At the HSE06 on r2SCAN+rVV10 geometries level, F_O at the 180° (100) domain wall in tetragonal PbTiO₃ (a, b lattice-matched to SrTiO₃, defect charge +1 e, position (0.5, 0, 0.5) in fractions of the non-polar parent unit cell, 1 defect/65 Å² of domain wall, wall constrained to stay flat while moving) (remark: not checked against measurements; may not be converged with the cell's length) shows a domain-wall propagation barrier in the absence of the defect, at equal wall area of 0.402 eV.

At the ωB97M-V//ωB97X-D3(BJ) level, gaseous Ru(EtCp)(dmpd) (name: (2,4-dimethylpentadienyl)(ethylcyclopentadienyl)ruthenium (DER)) shows an energy change on structural relaxation of the cation after vertical ionization of -0.45 eV.

According to r2SCAN ΔSCF on HSE06 geometries, a Zr atom (bonded to 7 O at 1.97 to 2.67 Å; 2.6 Å from the defect's centre; 1.2 Å into the orthorhombic Hf0.5Zr0.5O2 from the interface) at interstitial H (charge +1; 0.4 Å into the orthorhombic Hf0.5Zr0.5O2 from the interface) in a stack of o-phase Hf₀.₅Zr₀.₅O₂(100) on an amorphous SiO₂ layer (remark: atoms' shifts narrowly missed their lab check; one small model of the interface; the alloy is an ordered stand-in) has a ΔEB(Zr 3d) relative to the same atom in the defect-free system of 0.44 eV.

At the r2SCAN+rVV10 on r2SCAN geometries level, a single interstitial Al atom in a-TeO₂ (defect charge +1, EF at mid-gap, mean over cells (lowest-energy site in each)) (remark: not checked against measurements; a learned potential made the glass) shows a solution energy with respect to elemental bulk Al of -5.05 eV and an incorporation energy relative to an isolated Al atom of -8.79 eV.

According to HSE06 on r2SCAN+rVV10 geometries, a rutile TiO₂ supercell (16 formula units) containing 2 oxygen vacancies and 4 Al substituting for Ti (lowest-energy arrangement identified, zero stress, space group C2/m) (remark: not checked against measurements) has a computed bandgap energy of 4.0 eV.

According to r2SCAN+rVV10, Be-doped polar orthorhombic HfO₂ (Pca2₁) with Be on 6.25% of cation sites and charge-compensating vacancies on 3.12% of O sites (stress-free, one Hf₃₀Be₂O₆₂ SQS, most favourable unconstrained ferroelectric reversal path identified in a cell of 32 f.u.) has a V‡ per cation site of 33.03 Å^3 and a computed bandgap energy (at the transition state) of 4.8 eV.

According to HSE06-D3(BJ)//r2SCAN+rVV10, the etch step (*Ge)2(*SiCl)SiCl + HCl(g) → (*Ge)(*SiCl)SiCl2 + *GeH (HCl breaking the Si-Ge back bond; Ge in place of two of the site's Si neighbours) on (2×1) Si(100) with one chlorine atom chemisorbed on each atom of the surface dimers (computational cell spanning 1.18 nm² in the surface plane) (remark: not checked against measurements) has an E_ads = E(surface + reactant) − E(surface) − E(reactant) of -0.16 eV and an energy of the product state with respect to the non-interacting reactants of 0.31 eV.

According to r2SCAN meta-GGA, Ir (space group Fm-3m) (under a constant hydrostatic tension of 2 GPa, in tension along [100], other stresses relaxed, stress and strain counted from the hydrostatic state) (remark: past the first instability in r2SCAN) has a H(ε = 12.5%) − H(ε = 0) in tension of 271.5 meV per atom, a H(ε = 15%) − H(ε = 0) in tension of 367.0 meV per atom, a H(ε = 17.5%) − H(ε = 0) in tension of 466.8 meV per atom, a H(ε = 20%) − H(ε = 0) in tension of 568.8 meV per atom, a H(ε = 22.5%) − H(ε = 0) in tension of 670.8 meV per atom and a H(ε = 25%) − H(ε = 0) in tension of 771.8 meV per atom.

At the r2SCAN meta-GGA level, GaN (space group P63mc) (wurtzite structure, in compression along [0001], other stresses relaxed) (remark: not checked against measurements) shows an ideal compressive strength σc (first local maximum in true stress) of 33.2 GPa, a nominal compressive strain at the stress maximum of 12 % and an ideal strength normalized by Young's modulus of 0.092.

At the B3LYP-D4/C-PCM level, the third transition state in the aqueous cleavage of the Si-Si bond of SiF3-SiH3 (a cluster model of silicon) by F⁻ (3 further explicit waters, etchant at 1 mol/L, associative path; at this point: Si-Si breaks and 2 H transfers) shows a length of the Si–Si bond to the leaving group of 3.440 Å and a magnitude of the imaginary wavenumber of 73 1/cm.

According to DFT-LDA, polar orthorhombic (Pca21) HfO2 with Gd on 6.25% of the cation sites and compensating vacancies on 1.56% of the O sites (stress-free, one quasi-random Hf30Gd2O63 cell, lowest unconstrained path found for polarization reversal in 32 formula units) (remark: not checked against measurements) has a ferroelectric switching energy barrier of 48.1 meV per formula unit.

At the LDA on rescaled PBEsol geometries level, the N termination of the (111) surface of N1 Ti1 (space group No. 225) (without surface reconstruction) (remark: not checked against measurements) shows a work function φ of 7.3 eV.

At the PBE0-D3(BJ)//ωB97X-D3(BJ) level, the gas-phase dissociative electron attachment e⁻ + GeCl3(dmae) → GeCl2(dmae) + Cl⁻ (dmae: 2-dimethylaminoethoxo) (remark: not checked against measurements) shows a thermodynamic threshold (T = 0 K) of -0.03 eV.

At the r2SCAN+rVV10 level, the reaction HfCp(OMe)3 → Hf(C5H5)(OMe)2* + OMe* (with one of the surface's OH pulled off it and onto the Hf; HfCp(OMe)3 = (cyclopentadienyl)trimethoxohafnium) on hydroxylated monoclinic ZrO2(-111), with 4.5 bridging OH per nm² (1.33 nm² cell) (remark: this method missed its lab check on barriers) shows a transition-state energy referenced to the reactants at infinite separation of -2.36 eV.

At the r2SCAN on HSE06 geometries level, interstitial Co in monoclinic HfO2 (space group P21/c) (charge +1, spin 1, about Ci symmetry, nucleus: Hf with 7 O at 2.03 to 2.27 Å, 4.7 Å from the atom with the most spin, mean of 2 alike) shows a local spin population from Voronoi analysis of 0.002 electrons.

At the HISS level, the Hf-vacancy pair (Hf_In–Vac_O) in Ga1 In1 O4 Zn1 (space group No. 10) (cation-ordered model, In site with 6 nearest-neighbour O averaging 2.19 Å, O site with 1 Ga and 3 In nearest neighbours averaging 2.15 Å, net spin moment 0 μB for charge +3 and 1 μB for charge +2) (remark: one charge is never the lowest (negative U); the pair isn't bound at some charges) shows a mass-weighted structural difference ΔQ = (Σ mi ΔR_i²)^½ between charge states +3 and +2 of 4.22 amu^½ Å and a largest atomic displacement between the +3 and +2 charge states of 0.22 Å.

According to r2SCAN+rVV10, an unsupported (100) nanosheet comprising 6 cationic layers of orthorhombic Pca21-Hf₀.₅Zr₀.₅O₂ (polar axis c, Hf and Zr in alternate planes, 1×2 cell, bare, doped with 2 N for O and 1 O vacancy per 51 Å² cell, dopants in the outermost cation layer at the face with the lower vacuum level before doping) (remark: not checked against measurements; the doped film is only metastable; the k-mesh can miss a band edge) has an ionisation energy (face with the higher vacuum level before doping) of 7.40 eV, an ionisation energy (face with the lower vacuum level before doping) of 7.33 eV, an electron affinity (face with the higher vacuum level before doping) of 3.43 eV, an electron affinity (face with the lower vacuum level before doping) of 3.36 eV and a computed bandgap energy (counting any surface states) of 4.0 eV.

According to DFT-LDA, polar orthorhombic (Pca21) ZrO2 with Ni on 6.25% of the cation sites and compensating vacancies on 3.12% of the O sites (stress-free, one quasi-random Zr30Ni2O62 cell, single domain, axis 1 the long one and 3 along the polarization as counted from fluorite) (remark: not checked against measurements; the gap is narrow, which makes responses unsure) has a 33 component of the piezoelectric stress tensor e of -0.77 C m⁻², a 31 component of the piezoelectric stress tensor e of 0.86 C m⁻², a 32 component of the piezoelectric stress tensor e of -1.18 C m⁻², a 15 component of the piezoelectric stress tensor e of 0.17 C m⁻² and a 24 component of the piezoelectric stress tensor e of 0.96 C m⁻².

According to harmonic transition-state theory on RPBE//rev-vdW-DF2, the reaction TiCpCl2* → TiCl2* + (Cp)* on Si-terminated C49-TiSi2(021) (axes a < c < b) (remark: a much lower path may exist; DFT didn't follow the whole path) has a log10(k_rev/s⁻¹) at 300 °C, per site at unit coverages of 8.6.

According to ωB97M-V/SMD//B3LYP-D4, the process HBr + GaCl₂(AsH₂)(H₂O) → AsH₃ + GaBrCl₂(H₂O) in the aqueous phase (1 M in pure H2O, no dissociation, no explicit solvent waters) (remark: checked against only a few measurements) has a reaction free energy at 25 °C of -60.6 kJ/mol and a ΔE_rxn (electronic) of -60.6 kJ/mol.

According to rev-vdW-DF2, atomic Cl adsorbed on Si-terminated tetragonal MoSi2(112) precovered with 14.5 O per nm² (1.24 nm² cell) (remark: this method missed its lab check on clean surfaces; the surface itself rearranges; the layer rearranges into a higher form than its reference, and a lower one may exist; the layer has a lower arrangement that the search missed; may include a further rebuilding of the surface) has an adsorption energy ΔE_ads (exothermic negative) of -3.34 eV and a change in adsorption energy relative to the clean surface (positive = weaker binding) of 0.44 eV.

At the rev-vdW-DF2 with HSE06 band edges level, Ag on Cd's site in zinc-blende CdS (space group F-43m) (with the pure elements as reservoirs) (remark: not checked against measurements) shows a midgap formation energy of 1.93 eV and a favoured charge state with the Fermi energy at the middle of the band gap of -1 e.

According to a collision-limit estimate on PBE0-D3(BJ) with Lindemann falloff, the gas-phase reaction Al(N(CH3)2)2(iPr-amd) → Al(N(CH3)2)(iPr-amd) + N(CH3)2 (iPr-amd: N,N'-diisopropylacetamidinate) (remark: not checked against measurements) has a log10 of an upper bound on the rate constant in s⁻¹ at 300 °C, in 100 Pa of N₂ of -13.9.

According to RPBE on rescaled PBEsol geometries, a free-standing 1.74 nm diameter [100] nanowire of CoAl (space group Pm-3m) (60 atoms per repeat, as Al30Co30, in a competing spin state with moments of up to 1.51 μB that sum to 0 μB) has a total energy per 60-atom cell referenced to the spin configuration whose moments reach 1.51 μB and add up to 0 μB of 0.003 eV.

According to HSE06 on r2SCAN geometries, an H atom (of a hydroxyl; nearest O at 1.007 and 1.58 Å; its O has Ga at 1.87 Å (which has 4 O), Ga at 1.94 Å (6 O)) at interstitial H (charge +1; as a hydroxyl; nearest metals Ga at 2.3 Å, In at 2.4 Å, Ga at 2.5 Å, Ga at 2.8 Å and In at 3.0 Å) in amorphous In-Ga-Zn-O (In:Ga:Zn = 2:1:1) (remark: such values missed their lab check, which had only other elements; a learned potential made the glass) has a C_Q(²H) of 0.172 MHz and a ηQ of 0.13.

According to r2SCAN meta-GGA, a substitutional Cu impurity at the Ta site (Cu_Ta) in Al1 C1 Ta2 (space group No. 194) (remark: not checked against measurements) has a Cu impurity formation energy, referenced to bulk Cu and bulk Ta of 2.69 eV.

At the CCSD(T)//PBE0-D3(BJ) level, the gas-phase reaction HfEt2 → HfEt + Et (remark: not checked against measurements) shows a bond dissociation enthalpy at 298 K of 279.6 kJ/mol.

According to r2SCAN meta-GGA, an In atom (bonded to 5 O; to 6 O without the defect; 2.58 Å from the defect) at interstitial H (charge +1; as a hydroxyl; nearest metals Ga at 2.3 Å, Zn at 2.5 Å, In at 2.6 Å, In at 2.9 Å and Ga at 2.9 Å) in amorphous In-Ga-Zn-O (In:Ga:Zn = 1:3:6) (remark: not checked against measurements; a learned potential made the glass; without the cell's charged background, about 0.2 eV higher per unit of positive charge; with the core hole its sign may differ) has an initial-state In 1s core-level binding energy shift relative to the In average in the defect-free film of 0.49 eV and an In 1s binding energy shift in the initial-state approximation, relative to the same atom without the defect of 0.04 eV.

At the r2SCAN-D4/SMD//B3LYP-D4 level, the aqueous cleavage of the Si-N bond of SiF3-N(SiH3)2 (a cluster model of silicon nitride) by two HF (3 further explicit waters, etchant at 1 mol/L, its parts already together, associative path) (remark: this method missed its lab check; the change with temperature is unreliable; ωB97M-V's Si-N barriers are far below those from measured etch rates) shows a log10 of the per-bond transition state theory rate in s⁻¹ at 80 °C with 1 M preformed etchant complex of 6.4.

At the LC-ωPBE-D3(BJ)/SMD//B3LYP-D4 level, the aqueous cleavage of the Si-B bond of Si(OH)3-BH3⁻ (a cluster model of boron-doped silicon) by OH⁻ (extra explicit H2O: 3, etchant: 1 mol/L, mechanism: dissociative) (remark: this method missed its lab check; continuum solvation is poor at so high a charge) shows a maximum Gibbs energy rise from the reactants or any minimum to a later transition state at 25 °C of 138.6 kJ/mol and a log10 k (Eyring, per bond, k in s⁻¹, 25 °C, 1 M etchant) of -11.5.

At the ωB97M-V//PBE0-D3(BJ) level, the gas-phase reaction GaCl2(acac) → GaCl2 + acac (acac: acetylacetonato) (remark: not checked against measurements) shows a bond dissociation enthalpy at 298 K of 430.8 kJ/mol, a ΔGr at 298 K and 1 bar of 367 kJ/mol, a ΔGr at 500 K and 1 bar of 322 kJ/mol and a ΔGr at 700 K and 1 bar of 278 kJ/mol.

According to B2GP-PLYP-D3(BJ)//ωB97X-D3(BJ), HNSi → NH + Si (gas phase) (parent molecule: iminosilylene) (remark: not checked against measurements) has a BDE at 0 K of 6.47 eV.